compound & system & method & remark & result \\
\hline
hydroxylated β-Ga2O3(010), with 5.8 terminal OH and 5.8 bridging OH per nm², after adsorbing 2.9 HCl per nm² & 1.37 nm² cell & r2SCAN+rVV10 & - & number of broken back bonds in the cell 0.0 \\
gas-phase reaction Sr(OtBu)2 → Sr(OH)(OtBu) + Me2C=CH2 & - & ωB97M-V//PBE0-D3(BJ) & not checked against measurements & reaction enthalpy at 298 K 62.5 kJ/mol; Gibbs energy of reaction at 298 K and 1 bar 10 kJ/mol; Gibbs energy of reaction at 500 K and 1 bar -29 kJ/mol; Gibbs energy of reaction at 700 K and 1 bar -67 kJ/mol \\